| compound | space group | system | functional | remark | result |
|---|---|---|---|---|---|
| α-GeSe | Pnma, #62 | Se-site N | r2SCAN+rVV10 with HSE06 band edges | - | unpaired-electron count n_unp at a net charge of 0 1; unpaired-electron count n_unp at a net charge of -1 0.00 |
| SrAl2O4 | P21 | Cr on Al's site, site 2a at 0.22 0.32 0.71 | r2SCAN with HSE06 band edges | - | unpaired-electron count n_unp at a net charge of +3 0.00; unpaired-electron count n_unp at a net charge of +2 1; unpaired-electron count n_unp at a net charge of +1 2; unpaired-electron count n_unp at a net charge of 0 3; unpaired-electron count n_unp at a net charge of -1 4 |
| BaGeSi₃O₉ | P-6c2, #188 | vacant Ba site | r2SCAN with HSE06 band edges | further charges may be stable | unpaired-electron count n_unp at a net charge of -1 1; unpaired-electron count n_unp at a net charge of -2 0.00 |
| sellaite (MgF₂) | - | Cu interstitial | r2SCAN with HSE06 band edges | - | unpaired-electron count n_unp at a net charge of +3 2; unpaired-electron count n_unp at a net charge of +2 1; unpaired-electron count n_unp at a net charge of +1 0.00; unpaired-electron count n_unp at a net charge of 0 1; unpaired-electron count n_unp at a net charge of -1 0.00 |
| In₂BaSe₄ | Fddd, #70 | In-site Fe, site 32h at 0.09 0.3 0.25 | r2SCAN+rVV10 with HSE06 band edges | further charges may be stable | unpaired-electron count n_unp at a net charge of +1 4; unpaired-electron count n_unp at a net charge of 0 5; unpaired-electron count n_unp at a net charge of -1 4 |
| Sr3BN3 | P4/mmm | Co on Sr's site, site 1a at 0 0 0 | r2SCAN with HSE06 band edges | - | unpaired-electron count n_unp at a net charge of +3 2; unpaired-electron count n_unp at a net charge of 0 3; unpaired-electron count n_unp at a net charge of -1 2 |
| ZnP₂S₆ | C2/c, #15 | S-site N, site 8f at 0.15 0.44 0.58 | r2SCAN with HSE06 band edges | further charges may be stable | unpaired-electron count n_unp at a net charge of 0 1; unpaired-electron count n_unp at a net charge of -1 0.00 |
| CaCl2-type PtO₂ | - | O-site F | r2SCAN with HSE06 band edges | further charges may be stable | unpaired-electron count n_unp at a net charge of +1 0.00; unpaired-electron count n_unp at a net charge of 0 1 |
| SnSr₆O₈ | Fm-3m, #225 | vacant Sn site | r2SCAN with HSE06 band edges | - | unpaired-electron count n_unp at a net charge of +3 1; unpaired-electron count n_unp at a net charge of +1 1; unpaired-electron count n_unp at a net charge of 0 0.00; unpaired-electron count n_unp at a net charge of -1 1; unpaired-electron count n_unp at a net charge of -2 2; unpaired-electron count n_unp at a net charge of -3 1 |
| Mo₃BaO₁₀ | P2₁/c, #14 | Ba self-interstitial | r2SCAN with HSE06 band edges | further charges may be stable | unpaired-electron count n_unp at a net charge of +2 0.00; unpaired-electron count n_unp at a net charge of +1 1 |
| periclase (MgO) | - | Mg-site Li | r2SCAN with HSE06 band edges | further charges may be stable | unpaired-electron count n_unp at a net charge of 0 1; unpaired-electron count n_unp at a net charge of -1 0.00 |
| 4H-SiC | P6₃mc, #186 | Si-site Fe, site 2b at 1/3 2/3 0.25 | r2SCAN with HSE06 band edges | - | unpaired-electron count n_unp at a net charge of +2 2; unpaired-electron count n_unp at a net charge of 0 0.00; unpaired-electron count n_unp at a net charge of -1 5; unpaired-electron count n_unp at a net charge of -2 4 |
| Al₃GaN₄ | Pmn2₁, #31 | Ga-site Fe | r2SCAN with HSE06 band edges | - | unpaired-electron count n_unp at a net charge of +2 3; unpaired-electron count n_unp at a net charge of +1 4; unpaired-electron count n_unp at a net charge of 0 5; unpaired-electron count n_unp at a net charge of -1 4 |
| CaY2O4 | Cmcm | Y vacancy | r2SCAN with HSE06 band edges | further charges may be stable | unpaired-electron count n_unp at a net charge of +3 0.00; unpaired-electron count n_unp at a net charge of +2 1; unpaired-electron count n_unp at a net charge of +1 0.00; unpaired-electron count n_unp at a net charge of -2 1; unpaired-electron count n_unp at a net charge of -3 0.00 |
| GaY₃S₆ | Cmc2₁, #36 | Ga-site Mg | r2SCAN with HSE06 band edges | - | unpaired-electron count n_unp at a net charge of +1 0.00; unpaired-electron count n_unp at a net charge of 0 1; unpaired-electron count n_unp at a net charge of -1 0.00 |
| 1T-SnS₂ | - | S on the Sn site | r2SCAN+rVV10 with HSE06 band edges | further charges may be stable | unpaired-electron count n_unp at a net charge of +1 1; unpaired-electron count n_unp at a net charge of 0 0.00 |
| Cd₄TeSe₃ | P-43m, #215 | Se on the Cd site | r2SCAN+rVV10 with HSE06 band edges | further charges may be stable | unpaired-electron count n_unp at a net charge of +2 0.00; unpaired-electron count n_unp at a net charge of +1 1; unpaired-electron count n_unp at a net charge of 0 0.00; unpaired-electron count n_unp at a net charge of -2 0.00 |
| GaSr₃N₃ | P6₃/m, #176 | Ga-site Mn | r2SCAN with HSE06 band edges | further charges may be stable; Its formation energy is below zero at every Fermi level, so either the crystal takes up this defect in bulk, or a competing phase that would limit it isn't listed | unpaired-electron count n_unp at a net charge of +2 0.00; unpaired-electron count n_unp at a net charge of +1 1 |
| monoclinic NbAlO₄ | - | Nb self-interstitial | r2SCAN with HSE06 band edges | - | unpaired-electron count n_unp at a net charge of +5 0.00; unpaired-electron count n_unp at a net charge of +4 1; unpaired-electron count n_unp at a net charge of +3 2; unpaired-electron count n_unp at a net charge of +2 1; unpaired-electron count n_unp at a net charge of +1 0.00; unpaired-electron count n_unp at a net charge of 0 1 |
| VTa₉O₂₅ | I-4, #82 | Ta-site Ti, site 8g at 0.12 0.68 1.0 | r2SCAN with HSE06 band edges | - | unpaired-electron count n_unp at a net charge of +2 1; unpaired-electron count n_unp at a net charge of +1 0.00; unpaired-electron count n_unp at a net charge of -1 0.00 |
| alpha-La₂S₃ | - | S-site N, site 4c at 0.15 0.25 0.78 | r2SCAN+rVV10 with HSE06 band edges | - | unpaired-electron count n_unp at a net charge of +2 1; unpaired-electron count n_unp at a net charge of +1 0.00; unpaired-electron count n_unp at a net charge of -1 0.00 |
| langasite-type SnGa₅La₃O₁₄ | - | vacant Sn site | r2SCAN with HSE06 band edges | By its imaginary polar vibration the perfect crystal would distort at 0 K, and these numbers are for the undistorted form | unpaired-electron count n_unp at a net charge of +2 0.00; unpaired-electron count n_unp at a net charge of +1 1; unpaired-electron count n_unp at a net charge of 0 0.00; unpaired-electron count n_unp at a net charge of -1 1; unpaired-electron count n_unp at a net charge of -2 0.00; unpaired-electron count n_unp at a net charge of -4 0.00 |
| SrBa₂TeO₆ | R-3, #148 | Sr-site La | r2SCAN with HSE06 band edges | - | unpaired-electron count n_unp at a net charge of +1 0.00; unpaired-electron count n_unp at a net charge of 0 1; unpaired-electron count n_unp at a net charge of -1 0.00 |
| WSr₃O₆ | R-3, #148 | O-site Cl, site 18f at 0.03 0.18 0.41 | r2SCAN with HSE06 band edges | further charges may be stable | unpaired-electron count n_unp at a net charge of +1 0.00; unpaired-electron count n_unp at a net charge of 0 1 |